Relaxed structures from a DFT study of As on Si's site next to C on Si's site in SiO2 (P3221)

They can include metastable forms and reference structures, such as a clean host or a free molecule. Learned potentials proposed many of the starting structures, and made any amorphous part.

A periodic cell (AsCO96Si46, charge +1), relaxed in HSE06:
144
Lattice="-12.4556 4.3147 0 -2.4911 -12.9442 0 7.4733 4.3147 10.9336" pbc="T T T"
Si -6.183 -10.689 0.011
Si -8.734 -6.395 0.11
O -12.161 -6.001 0.535
O -2.298 -6.199 0.63
O -4.755 -10.435 0.722
O -9.756 -1.771 0.713
O -4.763 -1.805 0.718
O -12.223 2.544 0.702
O -7.254 2.538 0.699
O -7.341 -6.122 0.837
O -9.732 1.728 1.046
O -4.811 -6.831 1.076
O -12.24 -2.551 1.075
O -7.264 -2.532 1.085
O -2.259 -2.517 1.101
O -4.765 1.763 1.11
O -2.26 -11.243 1.155
O -9.76 -6.879 1.371
Si -3.7 -10.88 1.849
Si -1.203 -6.545 1.761
Si -8.678 -2.264 1.799
Si -3.681 -2.271 1.817
Si -6.19 2.037 1.81
Si -11.104 2.136 1.781
Si -6.182 -6.59 1.873
C -10.647 -6.778 2.276
O -9.191 -3.666 2.448
O -4.149 -3.636 2.536
O -6.713 0.683 2.507
O -6.627 -7.967 2.579
O -1.641 -7.858 2.583
O -11.298 -7.837 2.565
O -1.68 0.723 2.589
O -1.052 -5.276 2.744
O 0.863 -3.425 2.662
O -10.812 3.437 2.709
O -3.502 -9.688 2.906
O -3.55 -1.107 2.924
O -6.026 3.186 2.936
O -10.836 -5.717 2.967
O -6.016 -5.435 2.978
O -8.535 -1.159 2.963
Si -9.992 -4.394 3.618
Si -0.103 -4.303 3.605
Si -7.615 -0.019 3.645
Si -9.948 4.41 3.623
Si -7.563 -8.691 3.675
Si -2.597 -8.584 3.654
Si -5.084 -4.312 3.664
Si -2.618 -0.031 3.666
O -3.563 -7.501 4.346
O -11.071 -3.439 4.316
O -6.04 -3.204 4.337
O 1.59 1.225 4.269
O -8.528 -7.593 4.37
O -3.565 1.035 4.409
O -8.559 1.079 4.359
O -1.05 -3.321 4.454
O 0.835 -5.181 4.579
O -9.02 -5.051 4.697
O -1.668 -0.765 4.739
O -9.106 3.623 4.73
O -1.689 -9.286 4.788
O -4.166 -4.987 4.806
O -6.659 -0.685 4.758
O -4.148 3.558 4.793
Si 1.289 -6.502 5.366
Si -8.611 -6.414 5.471
Si -3.667 -6.36 5.484
Si -6.165 -2.05 5.456
Si -1.196 -2.103 5.496
Si -8.678 2.24 5.471
Si -3.687 2.193 5.522
Si 1.325 2.298 5.464
O -9.712 -1.942 6.014
O -7.19 -6.162 6.162
O -2.234 -6.106 6.171
O -4.738 -1.796 6.155
O 0.225 -1.785 6.181
O -2.27 2.419 6.246
O -7.262 2.503 6.186
O 2.727 2.568 6.202
O 0.249 -6.84 6.544
O 0.243 1.729 6.516
O -4.705 -6.857 6.613
O -7.222 -2.51 6.588
O -2.257 -2.531 6.63
O 2.688 -2.502 6.582
O -4.779 1.76 6.623
O -7.234 6.155 6.565
Si -8.686 -2.281 7.213
Si -6.137 -6.615 7.298
Si -1.158 -6.563 7.282
Si -3.69 -2.239 7.295
Si 1.279 -2.214 7.319
Si -1.14 1.996 7.317
Si -6.199 2.052 7.314
Si 3.808 2.089 7.3
O -1.609 -7.935 7.991
O 3.318 -7.931 7.985
O -4.191 -3.582 8.033
O -6.701 0.694 8.027
O 3.34 0.713 7.989
O -4.15 4.973 7.996
O 0.749 -3.518 8.102
O -1.56 0.646 8.105
O 3.795 -5.363 8.261
O -6.032 -5.443 8.401
O -1.032 -5.403 8.402
O -3.558 -1.056 8.38
O 1.431 -1.032 8.396
O -6.064 3.223 8.415
O -0.97 3.196 8.382
O 3.942 3.228 8.426
Si -7.762 0.031 9.035
Si 2.387 -8.606 9.116
Si -5.129 -4.322 9.104
Si -2.614 -0.007 9.145
Si 2.377 0.057 9.104
Si -5.114 4.322 9.114
Si -0.08 4.333 9.093
Si -0.158 -4.298 9.181
O -6.206 -3.243 9.722
O 3.769 -3.162 9.718
O -1.03 5.47 9.736
O 1.443 -7.496 9.8
O -3.529 1.15 9.777
O 1.434 1.175 9.773
O -6.035 5.457 9.79
O -1.153 -3.286 9.988
O 3.276 -0.641 10.248
O 5.805 3.658 10.245
O -4.221 -4.977 10.263
O 0.802 -4.995 10.272
O -1.818 -0.762 10.347
O -6.949 -0.684 10.258
O -4.2 3.644 10.253
O 0.81 3.676 10.27
As -6.154 -2.027 10.918
Si 3.725 -2.047 10.891
Si -3.694 2.27 10.92
Si 1.293 2.289 10.931
Si 6.283 2.278 10.927
Si -1.19 6.577 10.896

A periodic cell (AsCO96Si46, charge +1), relaxed in DD-r2SCAN (41.7% exact exchange):
144
Lattice="-12.2604 4.2471 0 -2.4521 -12.7414 0 7.3562 4.2471 10.7833" pbc="T T T"
Si -6.067 -10.497 0.009
Si -8.604 -6.271 0.108
O -11.908 -5.892 0.506
O -2.212 -6.083 0.587
O -11.974 2.507 0.634
O -7.083 2.501 0.649
O -4.623 -10.27 0.666
O -4.625 -1.762 0.665
O -9.547 -1.746 0.655
O -7.191 -6.028 0.781
O -4.688 -6.716 1.095
O -11.998 -2.496 1.109
O -7.089 -2.478 1.11
O -2.165 -2.48 1.128
O -9.521 1.702 1.071
O -4.634 1.741 1.137
O -2.159 -11.023 1.181
O -9.574 -6.749 1.393
Si -1.175 -6.468 1.744
Si -10.915 2.079 1.748
Si -3.623 -10.729 1.822
Si -6.078 -6.504 1.841
Si -3.602 -2.254 1.792
Si -8.52 -2.242 1.77
Si -6.073 1.988 1.787
C -10.491 -6.669 2.253
O -9.047 -3.639 2.383
O -6.621 0.639 2.441
O -6.543 -7.88 2.505
O -1.652 -7.799 2.488
O -11.146 -7.722 2.505
O -4.111 -3.616 2.457
O -1.66 0.658 2.497
O 0.813 -3.424 2.564
O -10.67 3.347 2.71
O -1.074 -5.257 2.782
O -3.492 -9.584 2.923
O -8.431 -1.163 2.947
O -3.51 -1.131 2.927
O -5.96 3.106 2.932
O -10.695 -5.632 2.955
O -5.953 -5.382 2.969
Si -7.476 -8.542 3.624
Si -2.591 -8.451 3.604
Si -9.862 -4.305 3.565
Si -5.034 -4.24 3.607
Si -0.141 -4.226 3.564
Si -7.525 -0.01 3.593
Si -2.599 -0.017 3.61
Si -9.819 4.355 3.575
O -3.529 -7.334 4.249
O -10.918 -3.312 4.213
O -5.976 -3.112 4.235
O 1.529 1.247 4.181
O -8.425 -7.414 4.261
O -1.079 -3.192 4.335
O -8.454 1.111 4.26
O -3.531 1.092 4.278
O 0.791 -5.022 4.593
O -8.918 -4.916 4.68
O -1.675 -0.678 4.734
O -6.587 -0.632 4.73
O -8.984 3.618 4.705
O -1.686 -9.094 4.759
O -4.124 -4.86 4.769
O -4.12 3.563 4.776
Si 1.281 -6.358 5.303
Si -8.467 -6.28 5.395
Si -3.596 -6.227 5.405
Si -6.063 -1.995 5.378
Si -1.172 -2.027 5.423
Si -8.53 2.235 5.396
Si -3.618 2.193 5.435
Si 1.315 2.292 5.392
O -9.519 -1.892 5.912
O -7.031 -6.059 6.037
O -2.151 -5.997 6.044
O -4.622 -1.766 6.027
O 0.269 -1.753 6.051
O -2.187 2.395 6.11
O -7.099 2.469 6.059
O 2.738 2.539 6.071
O 0.292 -6.739 6.496
O -7.068 -2.475 6.531
O 2.693 -2.458 6.533
O 0.287 1.712 6.472
O -7.07 6.055 6.519
O -4.584 -6.735 6.558
O -2.177 -2.478 6.583
O -4.655 1.72 6.556
Si -8.537 -2.271 7.12
Si -6.03 -6.524 7.196
Si -1.131 -6.483 7.179
Si -3.628 -2.223 7.192
Si 1.266 -2.199 7.218
Si -1.118 1.947 7.214
Si -6.084 1.996 7.205
Si 3.76 2.034 7.197
O -1.619 -7.857 7.829
O -9.022 -3.613 7.832
O 3.254 0.659 7.827
O -4.151 -3.569 7.878
O 0.703 -3.504 7.947
O -6.62 0.642 7.869
O -1.58 0.598 7.946
O -4.103 4.862 7.85
O 3.725 -5.337 8.209
O -5.973 -5.387 8.323
O -1.046 -5.367 8.329
O -3.552 -1.077 8.303
O 1.372 -1.054 8.323
O -5.983 3.13 8.328
O -0.992 3.106 8.312
O 3.849 3.131 8.352
Si -7.648 0.024 8.917
Si 2.319 -8.476 8.99
Si -5.07 -4.256 8.982
Si -2.614 -0.006 9.018
Si 2.314 0.055 8.973
Si -5.057 4.256 8.985
Si -0.105 4.262 8.964
Si -0.188 -4.233 9.057
O 1.396 -7.341 9.629
O -6.104 -3.147 9.585
O 3.705 -3.089 9.568
O -3.511 1.169 9.61
O 1.396 1.195 9.608
O -5.971 5.405 9.615
O -1.033 5.417 9.569
O -1.175 -3.206 9.824
O -4.168 -4.868 10.15
O -6.808 -0.63 10.141
O 3.215 -0.597 10.125
O -4.153 3.631 10.148
O 5.691 3.639 10.138
O 0.772 -4.875 10.165
O -1.807 -0.706 10.227
O 0.789 3.661 10.15
Si 3.687 -1.991 10.741
Si -1.149 6.493 10.745
As -6.02 -1.961 10.777
Si -3.623 2.261 10.771
Si 1.299 2.283 10.778
Si 6.201 2.263 10.771
